{"compound": "gaseous SiF3(NEt2)", "system": "name: (diethylamino)trifluorosilane", "method": "binary-encounter-Bethe (BEB) theory on Hartree-Fock orbitals with an ωB97M-V threshold", "remark": "not checked against measurements", "electron-impact TICS at 10 eV [Å²]": 0.0962, "electron-impact TICS at 12 eV [Å²]": 0.361, "electron-impact TICS at 15 eV [Å²]": 1.00, "electron-impact TICS at 20 eV [Å²]": 3.63, "electron-impact TICS at 30 eV [Å²]": 9.07, "electron-impact TICS at 50 eV [Å²]": 14.5}